DFT results

DFT (PBEsol) run on Pt (Fm-3m), B step (close-packed, with a triangular microfacet) on the (111) surface, unreconstructed, one layer high, from the vicinal (221) surface with terraces 8.0 Å wide (remark: such dipoles came out smaller than the few measured ones) finished: electric dipole moment of one repeat length of step (positive for work function change ΔΦ < 0) = 0.177 D
RPBE on rescaled PBEsol geometries run on Ir (Fm-3m), step along [001] on the (110) surface, unreconstructed, one layer high, from the vicinal (210) surface with terraces 4.1 Å wide (remark: rough, as it depends on the slab's thickness; such dipoles came out smaller than the few measured ones) finished: electric dipole moment of one repeat length of step (positive for work function change ΔΦ < 0) = -0.026 D